Ga2AlP2As [P3m1], (0001) biaxial strain, ε = -2.4%; GGA-PBE; average volume per atom: 20.9 Å³/atom